formula & symmetry & functional & result \\
\hline
K₂RaIrO₄ & I-4m2 & r2SCAN & electron effective mass 5.20 m_0 \\
calcium thioaluminate & Pnma & r2SCAN & m_h* along b 0.44 m_0; a-axis hole mass m_h,a 1.7 m_0; effective mass of holes in the c direction 3.5 m_0 \\
Zr₂Ir & I4/mcm & r2SCAN & density of states at the Fermi level with spin-orbit coupling 1.00 per eV per atom; cohesive energy with SOC 6.59 eV atom⁻¹ \\
Sc4Ge2Sb & I-42d & r2SCAN & electron occupation of the 3d subshell per scandium atom 1.8; E_F-referenced center of mass of the occupied Sc 3d partial DOS -2.05 eV; electron occupation of the 4s subshell per germanium atom 1.5; E_F-referenced center of mass of the occupied Ge 4s partial DOS -8.61 eV; electron occupation of the 4p subshell per germanium atom 3.4; E_F-referenced center of mass of the occupied Ge 4p partial DOS -2.35 eV \\
Sc₂FeIr₅B₂ & P4/mbm & r2SCAN & magnitude of m_s(Fe) with SOC 3.38 μ_B; net spin magnetic moment including spin–orbit interaction 4.45 μB per formula unit \\
Ni₂GeF₈ & C2/m & r2SCAN+U & principal component of the electric field gradient at the nickel site -3.62 ×10²¹ V/m²; (V_xx − V_yy)/V_zz at the Ni site 0.78; modulus of the nickel nuclear quadrupole coupling e²Qq/h 14.2 MHz; max. NQR freq. (Ni) 7.78 MHz; principal component of the electric field gradient at the germanium site 2.62 ×10²¹ V/m²; (V_xx − V_yy)/V_zz at the Ge site 0.42 \\
Cs2AgYbCl6 & Fm-3m & r2SCAN+rVV10 & E_form -2.13 eV atom⁻¹ \\
AuGeTe & Pmn2₁ & r2SCAN+rVV10 & colour parameter L* 77; redness (a*) -3; colour coordinate b* 0.00; C* value in CIELAB color space 3 \\
RbSrSbS₄ & P2₁/m & r2SCAN+rVV10 & principal component of the electric field gradient at the rubidium site 1.91 ×10²¹ V/m²; (V_xx − V_yy)/V_zz at the Rb site 0.25; modulus of the rubidium nuclear quadrupole coupling e²Qq/h 6.17 MHz; max. NQR freq. (Rb) 3.12 MHz; principal component of the electric field gradient at the strontium site 3.59 ×10²¹ V/m²; (V_xx − V_yy)/V_zz at the Sr site 0.89 \\
ZrNbO₄ & C2/m & r2SCAN & bulk modulus divided by modulus of rigidity 3.66; longitudinal acoustic velocity 7.12 km/s; transverse elastic wave velocity v_t 3.18 km/s; average sound velocity 3.59 km/s; characteristic Debye temperature Θ 444 K; theoretical minimum κ_L 1.3 W/(m·K) \\
Mg₈Pt₂Sn & C2/m & r2SCAN & mean atoms-in-molecules (AIM) basin volume for Mg 7.5 Å3; mean atoms-in-molecules (AIM) basin volume for Pt 53.0 Å3; mean atoms-in-molecules (AIM) basin volume for Sn 53.7 Å3 \\
CaAu₄Si₂ & Cmmm & r2SCAN & E_form -0.42 eV atom⁻¹ \\
Sr2ZnNi2(PO4)4 & P1 & r2SCAN+U & μ_0M_s 0.077 T \\
Pt₅SiBi & P4/mmm & r2SCAN & bare intraband plasma frequency ħω_p 3.40 eV; lowest plasmon frequency 20.59 eV; solar-weighted absorptance of an optically thick sample 38 %; luminous transmittance of a 10 nm thick film 12 %; spectral width of the indefinite-permittivity range 0.00 eV; average interband ε₂ between 800 and 2500 nm 41 \\
Rb5Li6B11O22 & C2 & r2SCAN & mean Bader effective charge Q_B of Rb 0.88 e; mean Bader effective charge Q_B of Li 0.90 e; mean Bader effective charge Q_B of B 2.41 e; mean Bader effective charge Q_B of O -1.65 e \\
RbAcPdO₃ & C2/m & r2SCAN & electron occupation of the 5f subshell per actinium atom 0.5; DOS-weighted average of E − E_VBM over occupied Ac 5f states -2.54 eV; electron occupation of the 2p subshell per oxygen atom 4.8; DOS-weighted average of E − E_VBM over occupied O 2p states -2.73 eV \\